adsorbate-free Mo(110) against model SiOCH (methylated a-SiO2, 2.8 Si-bound CH3 and 1.4 OH per square nanometre), initial uptake of bis(ethylcyclopentadienyl)ruthenium after the inhibitor ethanol (100 Pa; a layer with a one-molecule gap in each cell wherever it stays), at 10 Pa precursor by transition-state theory on rev-vdW-DF2//r2SCAN+rVV10 (no better than guessing on published processes) (remark: this method missed its lab check on sticking probabilities; first steps on ideal surfaces, not a film's selectivity; one patch of a glass that a learned potential made; the limits are for a further step that takes 1 s or no time; the slab may have a lower form; this approach missed its lab check on selectivity; uptake on Mo(110) is rough; uptake on SiOCH is rough) => lower limit of log10 of the uptake rate on Mo(110) over that on SiOCH (150 °C) 9.0, upper limit of log10 of the uptake rate on Mo(110) over that on SiOCH (150 °C) 11.9